When Si substituting for Ga (8-fold site) in MgCo4Ga3 in R-3m (1 in 12) is calculated with DFT (PBEsol), the substitution energy is -0.8 eV.
When a substitutional Sn impurity at the Nb site in delta′-niobium mononitride in P63/mmc (1 in 18) is calculated with HSE06 hybrid DFT, the density of states within about 0.4 eV of the Fermi energy is 0.180 states/eV per atom.
We ran MACE-MPA-0 (machine-learned potential) on the (11-20) surface of BaPdZn2 in R3m (8.8 Å film) and found that its surface energy γ is 0.7 J m⁻².
When a substitutional Bi impurity at the Ga site in hexagonal gallium(II) telluride in P63/mmc (1 in 16) is calculated with MACE-MPA-0 (machine-learned potential) (remark: doubtful: it includes the strain energy of another functional's geometry), the substitution energy is 1.5 eV.
When Ag5Sn in Cmmm is calculated with MACE-MPA-0 (machine-learned potential) (remark: without LO-TO splitting), the highest Γ-point phonon frequency is 129 cm⁻¹.
When a substitutional Sc impurity at the Zr site in rock-salt zirconium monocarbide in Fm-3m (1 in 16) is calculated with r2SCAN meta-GGA, the density of states within about 0.4 eV of the Fermi energy is 0.158 states/eV per atom.
When a neutral Cd vacancy (next to 1 S and 3 Te) in ordered Cd0.25Zn0.75S0.25Te0.75 in Pm (32-atom cell, from the pure elements) is calculated with HSE06 hybrid DFT (remark: doubtful: it includes the strain energy of another functional's geometry), the E_f is 3.1 eV.
We ran DFT (PBEsol) on LaNiCu2 in P-1 and found that its Debye temperature (elastic) is 250.2 K.
When cadmium tin diarsenide in Fdd2 is calculated with r2SCAN meta-GGA, the lattice constant a is 8.700 Å, the unit-cell edge length b is 8.705 Å, the lattice parameter c is 12.01 Å, the ρ_calc is 5.562 g cm⁻³, the average nearest-neighbor distance is 2.635 Å and the Sn–neighbour distance averaged over the 4 closest atoms is 2.626 Å. Measurements on CdSnAs2 (chalcopyrite, I-42d) find a density of 5.72 g/cm³.
We ran r2SCAN+rVV10 on Mo3Rh5 in Amm2 and found that its density of states within about 0.4 eV of the Fermi energy is 0.746 states/eV per atom.
We ran HISS on the (100) surface of LiRaAgAs2 in I-4m2 (9.2 Å film) (remark: doubtful: it includes the strain energy of another functional's geometry) and found that its surface energy γ is 0.8 J m⁻².
We ran HSE06 hybrid DFT on a substitutional Ga impurity at the Al site in Al2SiTe in I-42d (1 in 16) and found that its theoretical largest eigenvalue gap in the neighborhood of the Fermi level is 1.585 eV and its theoretical E_LUMO − E_HOMO is 1.585 eV.
When rock-salt SnSe in Fm-3m is calculated with r2SCAN meta-GGA, the highest zone-center phonon frequency of the computed cell is 82.14 cm⁻¹.
We ran PET-OMAD-S (machine-learned potential) on a substitutional Cd impurity at the Sc site in LaScTl2Se4 in P2/m (1 in 4) and found that its substitution energy is 3.4 eV.
We ran DFT (PBEsol) on a substitutional Zr impurity at the Ta site in Cu3Au-type TaIr3 (1 in 8) and found that its density of states within about 0.4 eV of the Fermi energy is 0.444 states/eV per atom.
When the (110) surface of Pb2Sn2S3Se in P4mm (11.7 Å film) is calculated with HSE06 hybrid DFT, the theoretical band gap is 1.8 eV.
When Cu2GeSe3 in Cm is calculated with BLYP, the density of states within about 0.4 eV of the Fermi energy is 0.194 states/eV per atom.
We ran DFT (PBEsol) on the (111) surface of Cu3Sn in Pm-3m (11.0 Å film) and found that its theoretical band gap is 0.0 eV. As measured, bulk Cu3Sn (phase not stated) has a band gap of 0 eV (a metal, no gap).
We ran v2-sregTM on the (001) surface of Y5Ir2 in C2/c (10.6 Å film) and found that its workfunction is 3.3 eV.
We ran r2SCAN meta-GGA on neutral antisite As on the Zr sublattice in Zr2CuAs4 in P-4m2 (28-atom cell) and found that its density of states within about 0.4 eV of the Fermi energy is 0.245 states/eV per atom.
When the (100) surface of ZrRhAu in I4mm (8.5 Å film) is calculated with DFT (PBEsol), the density of states within about 0.2 eV of the Fermi energy is 0.658 states/eV per atom.
We ran r2SCAN meta-GGA on a neutral Zn vacancy (site 3 of 8) in ordered ZnSe0.125Te0.875 in P3m1 (48-atom cell) and found that its mean outward displacement of first-shell atoms from the defect site is -0.102 Å and its maximum displacement of a host atom from its unrelaxed position is 0.124 Å.
We ran PET-MAD-S 1.6 (machine-learned potential) on the (010) surface of BaMgF4 in Cmc21 (21.9 Å film) and found that its surface energy γ is 0.4 J m⁻².
We ran DFT (PBEsol) on CdMg3Te4 in Pmm2 and found that its CBM effective mass is 0.15 mₑ.
When a neutral N interstitial in Ba7Bi3O2 in I4/mmm (24-atom cell) is calculated with HSE06 hybrid DFT, the density of states within about 0.4 eV of the Fermi energy is 0.274 states/eV per atom.
When Br substituting for S (5-fold site) in CsLiMgS2 in C2/m (1 in 12) is calculated with r2SCAN+rVV10, the theoretical largest eigenvalue gap in the neighborhood of the Fermi level is 3.720 eV and the theoretical E_LUMO − E_HOMO is 0.000 eV.
When a neutral Te vacancy in a sheet of NbMo2Se4Te2 (27-atom cell) is calculated with r2SCAN+SOC, the density of states within about 0.4 eV of the Fermi energy is 0.443 states/eV per atom.
When Ti5ZnGa2 in I4/mmm is calculated with MACE-MPA-0 (machine-learned potential), the Voigt–Reuss–Hill shear modulus is 50.85 GPa, the modulus of elasticity (Hill average) is 132.9 GPa, the elastic tensor component C11 is 149.1 GPa, the elastic tensor component C12 is 91.41 GPa, the elastic tensor component C13 is 100.6 GPa and the elastic tensor component C33 is 149.9 GPa.
We ran HSE06 hybrid DFT on a substitutional Se impurity at the S site (next to 2 Mg and 2 Zn) in ordered Mg0.25Zn0.75S in Pmm2 (1 in 16) and found that its substitution energy is 0.3 eV.
We ran BEEF-vdW on ZrTaNi4 in F-43m and found that its theoretical band gap is 0.0 eV.
We ran TM on the (100) surface of ordered Mg0.4Cd0.6Te in Imm2 (4.6 Å film) (remark: doubtful: it includes the strain energy of another functional's geometry) and found that its surface energy γ is 0.3 J m⁻².
When neutral antisite Ti on the Zr sublattice in ZrTi2GeO8 in C222 (72-atom cell) is calculated with RS-DDH, the theoretical largest eigenvalue gap in the neighborhood of the Fermi level is 4.429 eV and the theoretical E_LUMO − E_HOMO is 4.429 eV.